First-principles data

## bare a-Al₂O₃, surface Al atom (bonded to 3 O, and to Ru of the adsorbate; 0.5 Å below the adsorbate-free surface's top heavy atom) beside intact adsorbed RuCp2, surface coverage 0.90 nm⁻²
r2SCAN+rVV10 results
remark: one small patch, and a learned potential made the glass; a bond of the surface opens
smallest bond length d(Al–O): 1.72 angstrom
largest bonded Al–O distance: 1.80 angstrom
r(Al_surf–Ru_ads): 2.64 angstrom